Calculated properties

| Crystal | Space group | System | Method | Remark | Result |
|---|---|---|---|---|---|
| elementary step CH3CH(C)NCHCNC(CH)CH2* + * → CH3CH(C)NCHCNCCH2* + CH* on Ni(111) | - | - | r²SCAN+rVV10//rev-vdW-DF2 | not checked against measurements | reaction energy (each species adsorbed separately) 0.34 eV |
| (2×1) Si(100) with one fluorine atom chemisorbed on each atom of the surface dimers | - | etch step Cl2(g) → Cl (on a further Si and a further Si) + Cl (on the site's own Si), with the surface's Si-Si parted (the first reaction of Cl2 near the Si-Si back bond of (*Si)2SiF2; once the site has reacted with 1 F2), 1.18 nm² cell | transition-state theory on rev-vdW-DF2//r²SCAN+rVV10 | r2SCAN+rVV10 missed its lab check on barriers; a lower path may exist; another bond may react more easily | log10 of the rate of crossing the barrier in s⁻¹ (from the gas at 1 Torr, per free site, 25 °C) 0.1; log10 of the rate of crossing the barrier in s⁻¹ (from the gas at 1 Torr, per free site, 250 °C) 0.9; log10 of the rate of crossing the barrier in s⁻¹ (from the gas at 1 Torr, per free site, 600 °C) 1.5; log10 of the rate constant of crossing the barrier in s⁻¹ (from the adsorbed state, 25 °C) 7.2; log10 of the rate constant of crossing the barrier in s⁻¹ (from the adsorbed state, 250 °C) 9.0 |
| regular Ge-Si bond adjacent to the SiO2/Ge(001) interface | - | 0.2 Å into the amorphous SiO2 from interface 2, at a site bonded to 2 Ge + 1 O + 1 Si | HISS | one site in one model; one charge is only metastable; a lower state of another sort isn't counted; includes a wider rearrangement of the stack; the defect moves or rebonds away from this site; the same calculation in HSE06 missed its lab check | transition level above valence band of Ge (+1/0) -0.11 eV |
| amorphous SiO2 with 4.1 OH per nm² | - | band of the bend of OH bonded to Si (mixed with the rock of CH3 bonded to N; antisymmetric N-C stretch of CH3 bonded to N; the higher in wavenumber of 2 such; one mode per cell) at the reacting site before the step O-H* + O-SiMe2(NMe2)* → (O)2SiMe2* + HNMe2 (earlier: SiMe2(NMe2)2 binds at O-H and loses NMe2 as HNMe2), 1.5 nm² cell | rev-vdW-DF2 | such values missed their lab check in r2SCAN+rVV10; one small patch, and a learned potential made the glass | harmonic wavenumber 1119 cm-1 |
| amorphous Ga2O3 | - | O atom (bonded to 4 Ga at 1.83 to 2.03 Å), defect-free, quenched sample 6 | LAK on r²SCAN geometries | such values missed their lab check; a learned potential made the glass | quadrupole coupling C_Q of ¹⁷O -1.93 MHz |
| uncovered InAs(110) surface | - | reaction Ti(NMe2)4 → Ti(NMe2)3* + NMe2* (dissociative adsorption), 1.57 nm² cell | ωB97M-V//r²SCAN+rVV10 | not checked against measurements | adsorption energy before reaction (negative if bound) -1.47 eV; reaction energy (from the separated reactants to the product) -1.03 eV |
| indium zinc oxide (amorphous, 1 In per 2 Zn) | - | Zn atom (bonded to 4 O; 3.57 Å from the defect) at an O vacancy holding two H (charge 0; as two H on metals; the missing O was bonded to 1 In and 3 Zn; nearest metals Zn at 1.8 Å, In at 1.8 Å, Zn at 2.2 Å, Zn at 2.7 Å and In at 3.2 Å) | HSE06 on r²SCAN geometries | such values missed their lab check; a learned potential made the glass | quadrupole coupling C_Q of ⁶⁷Zn 27.3 MHz |
| charge-compensated Y-doped tetragonal HfO2 (P42/nmc) with Y on 12.5% of cation sites and vacancies on 3.12% of O sites | - | clamped to the polar phase's (001) plane at -2% biaxial strain, in its own lowest orientation, one quasi-random Hf28Y4O62 cell | r²SCAN+rVV10 | the tetragonal cell is distorted, and is tetragonal only on average | mean Bader charge of Y 2.26 e; mean Bader charge of Hf 2.73 e; mean Bader charge of O -1.38 e |
| indium zinc oxide (amorphous, 1 In per 1 Zn) | - | H atom (of a hydroxyl; nearest O at 1.010 and 1.53 Å; its O has In at 2.07 Å (which has 5 O), In at 2.30 Å (6 O), In at 2.47 Å (6 O)) at interstitial H (charge +1; as a hydroxyl; nearest metals In at 2.6 Å, Zn at 2.6 Å, In at 2.6 Å, In at 2.7 Å and In at 3.2 Å) | HSE06 on r²SCAN geometries | such values missed their lab check, which had only other elements; a learned potential made the glass | quadrupole coupling C_Q of ²H 0.165 MHz; field-gradient asymmetry η 0.10 |
| monoclinic zirconium(IV) oxide | P21/c, no. 14 | ruthenium substituting for zirconium, charge -3, spin 1/2, about C1 symmetry, nucleus: Zr with 7 O at 2.01 to 2.30 Å and 1 Ru at 2.79 Å, 2.79 Å from the atom with the most spin | r²SCAN on HSE06 geometries | this charge is never the stable one | net spin on the atom (in its Voronoi cell) -0.020 electrons |
| h-BN | P63/mmc | N on B's site next to N on B's site, at the measured lattice, charge 0 | r2SCAN | such values missed their lab check, which had only other elements | initial-state B 1s binding-energy shift from the perfect crystal (one atom 2.2 Å from the defect's centre, the lower in value of 2 sorts there) 0.24 eV; initial-state B 1s binding-energy shift from the perfect crystal (one atom 2.2 Å from the defect's centre, the higher in value of 2 sorts there) 0.47 eV; initial-state B 1s binding-energy shift from the perfect crystal (mean over 4 atoms 3.3 Å from the defect's centre) 0.23 eV; initial-state B 1s binding-energy shift from the perfect crystal (mean over 2 atoms 3.7 Å from the defect's centre) 0.29 eV |
| diffusion of the Cu vacancy along the coincidence interface of Al-terminated θ-CuAl2(001) with Ta-terminated WC-type TaN(0001) | - | matched at 3:15 surface cells, rotated by 15°, TaN strained by 0.1% and -3.7% | RPBE | the same calculation in r2SCAN missed its lab check; an idealized interface | segregation energy from the same defect in bulk CuAl2 (negative if bound) -0.52 eV |
| Mg-Ge codoped zincblende GaN with 8.33% and 8.33% of the cations replaced, respectively | - | stress-free, one quasi-random Ga40Mg4Ge4N48 cell | r²SCAN+rVV10 | not checked against measurements | energy relative to the wurtzite phase -0.8 meV per formula unit |
| the reaction SiH2I2* → SiH2I* + I* on Ni/Si-terminated NiSi(111) precovered with 2.6 PF3 per nm² | - | 1.16 nm² cell | rev-vdW-DF2 | this method missed its lab check on clean surfaces' barriers; the layer rearranges into a higher form than its reference, and a lower one may exist; any barrier to entering the layer is left out | energy of the transition state relative to the gas-phase reactant 0.07 eV |
| gas-phase insertion Ti(CH3)2Cp2 + SiH2 → Ti(SiH2CH3)(CH3)Cp2 | - | - | ωB97X-D3(BJ) | - | Ti-C distance (broken bond, in the product) 3.79 Å; Ti-C Mayer bond order (broken bond, in the product) 0.02; Ti-Si distance (new bond in the product) 2.51 Å; Ti-Si Mayer bond order (new bond in the product) 0.81; Si-C distance (new bond in the product) 1.89 Å; Si-C Mayer bond order (new bond in the product) 1.08 |
| 4H-carborundum | - | phosphorus–scandium complex (P_C–Sc_Si), 4H polytype, charge +1, spin 1/2, on the quasi-cubic site of C and the quasi-cubic site of Si, about Cs symmetry, nucleus: Sc with 4 C at 2.07 to 2.37 Å and 1 P at 2.43 Å, part of the defect, 2.14 Å from the atom with the most spin | HSE06 | transition-metal guests' couplings missed their lab check | principal ⁴⁵Sc hyperfine value (smallest in size) 11.7 MHz; principal ⁴⁵Sc hyperfine value (middle in size) 16.3 MHz; principal ⁴⁵Sc hyperfine value (largest in size) 111 MHz; core-polarization part of the isotropic ⁴⁵Sc hyperfine coupling -13.9 MHz |
| perovskite-phase CaTiO3 with 1 magnesium and 2 niobium co-substituted for titanium in every 8 formula units | - | lowest arrangement found, stress-free, space group P1, pseudocubic axes a ≤ b ≤ c, single domain at 0 K and fixed strain | r²SCAN+rVV10 with PBEsol's Born charges and ε∞ | this method missed its lab check; the cell is polar, so this may be a frozen ferroelectric's response; r2SCAN+rVV10 overestimates undoped CaTiO3's permittivity | mean static permittivity 154; static permittivity along a 155; static permittivity along b 212; static permittivity along c 95.4 |
| the reaction SiH2Cl2* → SiHCl2* + H* on Si-terminated Mo3Si(110) precovered with 3.7 N(CH3)2 per nm² | - | 1.35 nm² cell | harmonic transition-state theory on RPBE//rev-vdW-DF2 | the layer rearranges into a higher form than its reference, and a lower one may exist; the search may have missed a lower arrangement of the layer | log10 of the forward rate constant in s⁻¹ (200 °C) 7.1; log10 of the forward rate constant in s⁻¹ (300 °C) 8.2; log10 of the forward rate constant in s⁻¹ (400 °C) 9.0; log10 of the backward rate constant in s⁻¹ (300 °C, per site at unit coverages) 13.1; log10 of the reaction probability per collision from the gas (300 °C, if the layer doesn't block it) -7.4 |
| molybdenum monophosphide | P-6m2, no. 187 | suspended (11-20)-oriented film, 0.65 nm in thickness,, 4 atomic layers, with 5.6 H atoms/nm² adsorbed in an ordered layer on the top face, 300 K, current along [1-100] | RPBE on rescaled r²SCAN geometries | not checked against measurements; functionals differ widely on its moments | ballistic conductance per width 2.94 G₀/nm; ballistic conductance per cross-sectional area 0.350 ×10¹⁵ S/m²; ratio to the bulk's ballistic conductance per area 0.586; ratio to the bulk's conductivity (at the same constant relaxation time) 0.216; share of the ballistic conductance in the majority spin channel 49 %; ratio to the clean film's ballistic conductance (along the same crystal direction) 0.967 |
| the second intermediate in the aqueous cleavage of the Si-N bond of SiH(OH)2-NHSiH3 (a cluster model of silicon nitride) by HF2⁻ with NH4⁺ | - | 3 further explicit waters, etchant at 1 mol/L, its parts already together, associative path; at this point: adduct | B3LYP-D4/C-PCM | - | Si-N distance (bond to the leaving group) 2.031 Å; Si-F distance (new bond) 1.710 Å; angle between the new bond and the bond to the leaving group 178 degrees |
| amorphous In-Ga-Zn oxide (In:Ga:Zn = 2:3:1) | - | O atom (bonded to 4 Ga; 2.62 Å from the defect) at an O vacancy holding two H (charge +2; as one H on metal and a hydroxyl; the missing O was bonded to 1 In, 2 Ga and 1 Zn; nearest metals Ga at 1.8 Å, Ga at 2.3 Å, In at 2.4 Å, Zn at 2.8 Å and Ga at 3.4 Å) | r2SCAN | such values missed their lab check; a learned potential made the glass; the sign means little, as η is near 1 | quadrupole coupling C_Q of ¹⁷O -3.56 MHz; field-gradient asymmetry η 0.99 |
| P21/c monoclinic phase of HfO2 with Sr dopants on 3.12% of cation sites and Ta co-dopants on 6.25% | - | stress-free, one quasi-random Hf29Ta2SrO64 cell | r²SCAN+rVV10 | - | mean Born effective charge of Ta 6.18 e; mean Born effective charge of Hf 5.16 e; mean Born effective charge of Sr 2.60 e; mean Born effective charge of O -2.57 e |
| nickel adatom on aluminum (110) | - | - | transition-state theory on PBEsol with r²SCAN+rVV10's prefactor | the same calculation in r2SCAN+rVV10 missed its lab check on barriers; the adatom is metastable, as it's lower once it enters or rearranges the surface | rate per path of hopping in the easiest direction (25 °C) 63 s⁻¹; rate per path of hopping in the easiest direction (100 °C) 9500 s⁻¹; rate per path of hopping in the easiest direction (250 °C) 2.9e+06 s⁻¹; rate per path of hopping in the easiest direction (400 °C) 6.8e+07 s⁻¹ |
| ZrB2 | P6/mmm | C trapped at a vacancy of Zr, C next to 3 B, host B displaced off the lattice sites | PBEsol on rescaled r²SCAN geometries | not checked against measurements | binding energy of interstitial C to the vacancy (positive if they attract, without zero-point energy) 1.77 eV; binding energy of interstitial C to the vacancy (positive if they attract, with zero-point energy from r2SCAN) 1.82 eV |
| diamond (Fd-3m) with Bi on 3.12% of the C sites (5.5×10²¹ cm⁻³) | - | periodic array of neutral dopants, at the undoped r2SCAN lattice, site symmetry -43m | r2SCAN | not checked against measurements | mean nearest-neighbor distance of Bi 1.944 Å; displacement of Bi from the lattice site 0.00 Å; mean nearest-neighbor distance of the replaced atom in the undoped host 1.541 Å |
| two-step (AB) thermal ALD of W on single-crystal W(110), A = W(CH3)6, B = N2O | - | doses: 10 Pa for 2 s then 100 Pa for 10 s, with 5 s purges | a mean-field microkinetic model on r²SCAN+rVV10//rev-vdW-DF2 (worse than guessing on published processes) | this model missed its lab check; the model has no sink for the precursor's carbon, so any that stays limits growth; saturation is unsure, as dense layers rebuild the surface; self-limited growth | net W growth per cycle (300 °C) 2.0 atoms/nm² |
| an O vacancy with added H near the interface of amorphous Al2O3 on β-Ga2O3(-201) | - | 5.0 Å into the amorphous Al2O3 from interface 1 | HSE06 | one site in one model; the passivant doesn't stay bonded at the defect; this method missed its lab check | transition level above valence band of β-Ga2O3 (+3/+1) 3.17 eV |
| splitting of surface-bound Ir(CH2CH)(acac) into Ir(CH2CH)* and acac* at Ir(100) | - | acac: acetylacetonate | harmonic transition-state theory on rev-vdW-DF2 | this method missed its lab check on barriers | log10 of the forward rate constant in s⁻¹ (200 °C) 4.5; log10 of the forward rate constant in s⁻¹ (300 °C) 6.2; log10 of the forward rate constant in s⁻¹ (400 °C) 7.4; log10 of the backward rate constant in s⁻¹ (300 °C, per site at unit coverages) 6.3 |
| clean Cu2O(111) slab | - | F atom (in C5HF6O2; bonded to C; one of 6 alike) of reacted hexafluoroacetylacetone (enol) (split into C5HF6O2 (on Cu) and H (on O)), coverage 0.81 per nm² | PBEsol ΔSCF on r²SCAN+rVV10 geometries | its lab check passed, but had no case like this; another termination may be more stable; the surface is metastable, as it has a lower form; includes a rearrangement of the slab; other products may be lower; less sure, as electrons probably drifted into a level that the hole pulls down | core-level F 1s binding energy (from the vacuum level of the adsorbate-free surface, calibrated to one measured line) 693.00 eV |
| indium zinc oxide (amorphous, 5 In per 1 Zn) | - | H atom (neighbours In at 1.95 Å (which has 5 O), In at 1.98 Å (5 O), In at 2.18 Å (5 O); nearest O at 2.74 and 2.74 Å) at an O vacancy holding one H (charge +1; as H on metal; the missing O was bonded to 3 In; nearest metals In at 1.9 Å, In at 2.0 Å, In at 2.1 Å, In at 3.6 Å and In at 3.7 Å) | LAK on r²SCAN geometries | such values missed their lab check, which had only other elements; a learned potential made the glass | quadrupole coupling C_Q of ²H 0.042 MHz; field-gradient asymmetry η 0.88 |
| an O vacancy near the interface of SiO2 on the polar faces of 4H-SiC (model 4) | - | 5.1 Å into the amorphous SiO2 from interface 1, the Si face, (0001), of 4H-SiC against SiO2, total charge 0, reaction: Si-Si + a free H atom → Si• + H-Si, or a bridge of H | HSE06 | one path at one site in one model; not checked against measurements | forward barrier 0.05 eV; reverse barrier 2.39 eV; reaction energy (final less initial state) -2.34 eV |
| aqueous-phase attack of the HF2⁻ ion that cleaves the Si–N bond of SiF3-NHSiF3 (a cluster representing silicon nitride) | - | 3 further explicit waters, etchant at 1 mol/L, associative path | PBE0-D3(BJ)/SMD//B3LYP-D4 | this method missed its lab check; in ωB97M-V/SMD it lies below a neighboring minimum, so is no barrier from that side | Gibbs energy of the second transition state relative to the separated reactants (2 H transfers, 25 °C) -24.1 kJ/mol |